Compound & Space group & System & Method & Remark & EA [eV] \\
\hline
Ga5NPAs3 & Imm2 & (010) surface, 7.6 Å film & r2SCAN & - & 4.5 \\
cubic LiZrRhSn(110) & F$\bar{4}$3m & 4.5 Å thick film & HSE06 & - & 2.6 \\
Sr$_5$Sn$_2$ & - & (001) film, approx. thickness 8 Å, Pb instead of the outermost Sn & HSE06 & - & 2.8 \\
monoclinic ordered Zr$_{0.5}$Ti$_{0.5}$I$_2$ & Cm & sheet, 1-layer-thick film & r2SCAN+D3(BJ) & - & 4.0 \\
InGa2Sb3 & Cmc21 & (010) surface, 11.4 Å film & r2SCAN & - & 4.2 \\
monoclinic W$_2$S$_2$SeTe & Cm & sheet, 1-layer-thick film & LDA & doubtful & 4.2 \\
rhombohedral Li$_4$ZnN$_2$(11$\bar{2}$0) & R$\bar{3}$m & 5.4 Å thick film & mBEEF & - & 2.7 \\
SiS2 & - & sheet & PBEsol & - & 5.1 \\
monoclinic RhTeBr & C2/m & sheet, number of layers: 2 & LDA & - & 4.7 \\
tetragonal Cs$_2$GeI$_4$(100) & I4/mmm & 8.7 Å thick film & HSE06 & - & 3.6 \\
LuBiO3 & R3c & (11-20) surface, 8.8 Å film & HISS & - & 2.9 \\
Sr2ZnO2I2 & I4/mmm & sheet, 3 layers & LDA & - & 4.0 \\